Computed values

Compound & Symmetry & System & Functional & Remark & Result \\
\hline
bare NiAl(110) & - & N atom (bonded to 2 C and Hf; one of 2 alike) of intact adsorbed HfCp(NMe2)3, coverage 1.08 per nm² & r2SCAN ΔSCF on r2SCAN+rVV10 geometries & not checked against measurements; the hole is probably overscreened in this small cell; a charge-transfer final state, so the main line may lie higher & core-level N 1s binding-energy shift (relative to N bonded to 2 C and Hf in gaseous HfCp(NMe2)3, after adding the adsorbate-free surface's work function) 1.23 eV; final-state (screening) part of the N 1s shift (relative to N bonded to 2 C and Hf in gaseous HfCp(NMe2)3, after adding the adsorbate-free surface's work function) -0.89 eV \\
elementary step MoCl$_{5}$* + SiI$_{3}$* → MoCl$_{4}$* + SiClI$_{3}$* on Si-terminated tetragonal MoSi$_{2}$(112) & - & - & harmonic transition-state theory on optB88-vdW//rev-vdW-DF2 & the same calculation in rev-vdW-DF2 missed its lab check on barriers; close to its periodic image, so may depend on the cell's size; a much lower path may exist; only an estimate, as no saddle converged; further bonds break past the saddle & log10 of the forward rate constant in s⁻¹ (200 °C, per site at unit coverages) -1.0; log10 of the forward rate constant in s⁻¹ (300 °C, per site at unit coverages) 1.2; log10 of the forward rate constant in s⁻¹ (400 °C, per site at unit coverages) 2.8 \\
O vacancy near the amorphous Al$_{2}$O$_{3}$/β-Ga$_{2}$O$_{3}$($\bar{2}$01) interface & - & 2.6 Å into the amorphous Al2O3 from interface 2, at a site bonded to 3 Al & TASK & one site in one model; a metastable level in HSE06; the same calculation in HSE06 missed its lab check & transition level above valence band of β-Ga2O3 (+1/0) 3.00 eV \\
an isolated pair of neutral Ba and Hf atoms & - & lowest electronic state found, spin-unrestricted & scalar-relativistic r2SCAN & - & expectation value of S² (0.4 Å apart) 0.00; expectation value of S² (0.45 Å apart) 0.00; expectation value of S² (0.5 Å apart) 2.00; expectation value of S² (0.6 Å apart) 1.00; expectation value of S² (0.7 Å apart) 1.03; expectation value of S² (0.8 Å apart) 2.01 \\
reaction 3 PtSi(s) + Pt(CH3)2(CO)2(g) → 2 Pt2Si(s) + SiO2(s) + 5/2 C(s) + 3/2 CH4(g) & - & - & r2SCAN+rVV10//rev-vdW-DF2 & this method missed its lab check, putting depositions too far uphill & electronic reaction energy -8.69 eV; reaction free energy with each gas at 1 bar (200 °C) -8.19 eV; reaction free energy with each gas at 1 bar (300 °C) -8.09 eV; reaction free energy with each gas at 1 bar (400 °C) -7.99 eV \\
Si-Si scission by F⁻(aq) (Si model cluster: SiH$_{2}$(OH)-SiF$_{3}$) & - & 3 further explicit waters, etchant at 1 mol/L, associative path & PBE0-D3(BJ)/SMD//B3LYP-D4 & this method missed its lab check & Gibbs energy of the reactant complex relative to the separated reactants (25 °C) 17.3 kJ/mol; Gibbs energy of the first transition state relative to the separated reactants (Si-F forms, 25 °C) 36.2 kJ/mol; Gibbs energy of the first intermediate relative to the separated reactants (adduct, 25 °C) 0.5 kJ/mol; Gibbs energy of the second transition state relative to the separated reactants (Si-Si breaks, 25 °C) 12.0 kJ/mol; Gibbs energy of the second intermediate relative to the separated reactants (with the bond broken and a new group on the center, 25 °C) 9.2 kJ/mol; Gibbs energy of the third intermediate relative to the separated reactants (with the bond broken and a new group on the center, 25 °C) 18.1 kJ/mol \\
a-In-Ga-O (cation ratio In:Ga = 1:1) & - & O atom (neighbours Ga at 1.84 Å (which has 4 O), Ga at 1.89 Å (4 O), In at 2.23 Å (5 O); 2.31 Å from the defect) at interstitial H (charge -1; as H on metal; nearest metals Ga at 1.6 Å, In at 1.8 Å, Ga at 3.3 Å, In at 3.3 Å and In at 3.5 Å) & HSE06 ΔSCF on r2SCAN geometries & not checked against measurements; a learned potential made the glass; usually not the lowest form at this charge; includes a lasting rearrangement of the glass; without the cell's charged background, about 0.2 eV higher per unit of positive charge & core-level O 1s binding-energy shift (relative to its element's mean in the defect-free film) -0.23 eV \\
wurtzite ZnO & P63mc & vacancy of Zn, charge -1, spin 1/2, about Cs symmetry, nucleus: Zn with 4 O at 1.92 to 2.01 Å, 2.01 Å from the atom with the most spin & DD-PBE0 on HSE06 geometries & - & quadrupole coupling eQVzz/h of ⁶⁷Zn 16.5 MHz; net spin on the atom (in its Voronoi cell) 0.009 electrons \\
amorphous InGaZnO4 & - & Ga atom (bonded to 5 O; 3.92 Å from the defect) at an O vacancy holding one H (charge -1; as H on metal; the missing O was bonded to 2 Ga and 1 Zn; nearest metals Ga at 1.6 Å, Zn at 1.6 Å, Ga at 1.9 Å, Zn at 3.6 Å and Ga at 3.8 Å) & DFT-r2SCAN & not checked against measurements; a learned potential made the glass; metals trap two of the electrons, and in HSE06 such forms are almost never as stable as charge +1; includes a lasting rearrangement of the glass; without the cell's charged background, about 0.2 eV higher per unit of positive charge; with the core hole its sign may differ & initial-state Ga 1s binding-energy shift (relative to its element's mean in the defect-free film) 0.40 eV; initial-state Ga 1s binding-energy shift (relative to the same atom without the defect) -0.09 eV \\
cubic Al & #225 & free-standing 1.15 nm thick (111) film, 5 atomic layers, with 7.3 Cl atoms/nm² adsorbed in an ordered layer on the top face & DFT-r2SCAN & not checked against measurements; the adsorbed atoms are so close that they probably repel and overlap & adsorption energy per Cl atom (against ½ Cl2, negative if bound, without zero-point energy) -1.57 eV \\
water-induced Si–Si bond scission in the Si(SiH$_{3}$)$_{2}$(OH)-SiH$_{3}$ cluster model of silicon in aqueous solution & - & 4 further explicit waters, in pure water, associative path & ωB97M-V/SMD//B3LYP-D4 & this method missed its lab check & Gibbs energy of the product complex relative to the separated reactants (25 °C) -72.7 kJ/mol \\
dissociation of adsorbed CHOH into adsorbed COH and an adsorbed H atom on Si-terminated IrSi(011) (axes b < a < c) & - & - & harmonic transition-state theory on r2SCAN+rVV10//rev-vdW-DF2 & the same calculation in rev-vdW-DF2 missed its lab check on barriers & log10 of the forward rate constant in s⁻¹ (200 °C) 1.4; log10 of the forward rate constant in s⁻¹ (300 °C) 3.5; log10 of the forward rate constant in s⁻¹ (400 °C) 4.9; log10 of the backward rate constant in s⁻¹ (300 °C, per site at unit coverages) 3.7 \\
reaction SnHF(g) → SnH(g) + F(g) & - & - & r2SCAN-D4//ωB97X-D3(BJ) & not checked against measurements & bond dissociation energy at 0 K 4.94 eV \\
α-Al2O3 & - & substitutional Bi impurity at the Al site & DD-RSH-CAM & spin-orbit coupling matters here, and is left out; a charge may not be stable; the host's gap may be too wide & transition level above valence band (-1/-2) 8.50 eV; transition level below conduction band (-1/-2) 1.48 eV; transition level above valence band (-2/-4) 9.81 eV; transition level below conduction band (-2/-4) 0.17 eV \\
monolayer ZrSe2 on a polar monolayer of α-In2Se3-type Ga2Se3 & - & 1×1 on 1×1 cells, the polar layer strained to fit, the polar layer's dipole towards ZrSe2, which lies on its fourfold side & rev-vdW-DF2 & not checked against measurements; rough, as the gap is nearly or fully closed & interlayer binding energy 19.17 meV/Å²; interlayer spacing between the facing atomic planes 3.040 Å \\
Si-Ge bond-breaking step in wet etching of SiGe (modeled by the Si(GeH$_{3}$)(OH)$_{2}$-GeH$_{3}$ cluster) by liquid water & - & 3 further explicit waters, in pure water, associative path & r2SCAN-D4/SMD//B3LYP-D4 & this method missed its lab check; in ωB97M-V/SMD it lies below a neighboring minimum, so is no barrier from that side & Gibbs energy of the first transition state relative to the separated reactants (Si-O forms and H transfer, 25 °C) 56.2 kJ/mol; Gibbs energy of the third transition state relative to the separated reactants (H transfer, 25 °C) 30.0 kJ/mol \\
TS(TaF$_{5}$ + SiH$_{2}$Cl$_{2}$ → Ta(SiHCl$_{2}$)F$_{4}$ + HF, gas-phase silylation) & - & singlet path & ωB97X-D3(BJ) & - & magnitude of the imaginary frequency 250 cm-1; Ta-Cl distance (additional bond between the two reactants) 2.69 Å; Ta-Cl Mayer bond order (additional bond between the two reactants) 0.35; total Hirshfeld charge on the first reactant's atoms -0.16 e \\
gas-phase dissociative electron attachment e⁻ + AuMe(CO) → Au(CO)⁻ + CH3 & - & - & r2SCAN-D4//ωB97X-D3(BJ) & not checked against measurements & thermochemical threshold energy at 0 K 1.80 eV \\
nitrogen substituting for oxygen in amorphous indium gallium zinc oxide (In:Ga:Zn = 1:1:2) & - & at an O site originally bonded to Ga at 1.79 Å, Ga at 1.85 Å, Zn at 1.94 Å & DFT-r2SCAN & a learned potential made the glass; not checked against measurements, and a related check on crystals missed; a single hole may be bound too weakly; one site in one model & effective correlation energy U -0.21 eV \\
hexagonal 2H-WS$_{2}$ (P63/mmc) with S sites 1.56% occupied by Br (5.7×10²⁰ dopants/cm³) & - & bulk layered crystal, periodic array of neutral dopants, at the undoped r2SCAN+rVV10 lattice, site symmetry 3m & r2SCAN+rVV10 & not checked against measurements & mean nearest-neighbor distance of Br 2.625 Å; displacement of Br from the lattice site 0.27 Å; mean nearest-neighbor distance of the replaced atom in the undoped host 2.409 Å \\
Pca2₁ ZrO$_{2}$ with 12.5% Gd on cation sites, compensated by vacancies on 3.12% of O sites & - & (001) film at 0% biaxial strain, one quasi-random Zr28Gd4O62 cell, single domain, axis 1 the long one and 3 along the polarization as counted from fluorite & r2SCAN+rVV10 & not checked against measurements; a more distorted form of the stress-free polar phase is lower & piezoelectric constant d33,f of a clamped film (along its normal) -2.95 pm/V \\
clean (110) surface of molybdenum & - & surface Mo atom (bonded to 10 Mo, and to N of the adsorbate; 0.1 Å above the adsorbate-free surface's top heavy atom; one of 3 alike) beside the adsorbed product of the step NH2* → NH* + H* (earlier: NH2 is adsorbed alone), coverage 0.89 per nm² & r2SCAN+rVV10 & the product may have lower forms & shortest bond length Mo-Mo 2.67 Å; longest bond length Mo-Mo 3.18 Å; bond length Mo-N (to the adsorbate) 2.08 Å \\
amorphous oxide with a metal composition of In:Ga:Zn = 1:3:2 & - & Zn atom (neighbours O at 1.92, 1.96 and 1.98 Å; H at 1.76 Å; nearest metal Ga at 2.96 Å; 1.76 Å from the defect) at interstitial H (charge -1; as H on metal; nearest metals Zn at 1.8 Å, In at 1.8 Å, Ga at 2.6 Å, Zn at 2.9 Å and Zn at 3.0 Å) & r2SCAN ΔSCF & not checked against measurements; a learned potential made the glass; usually not the lowest form at this charge; without the cell's charged background, about 0.2 eV higher per unit of positive charge & core-level Zn 2p binding-energy shift (relative to its element's mean in the defect-free film) -0.21 eV \\
third intermediate in the aqueous cleavage of the Si-H bond of Si(NH2)3-H (a cluster model of hydrogen-rich nitride or polysilazane) by water & - & 3 further explicit waters, in pure water, associative path; at this point: with the bond broken and a new group on the center & B3LYP-D4/C-PCM & - & Si-H distance (bond to the leaving group) 4.021 Å \\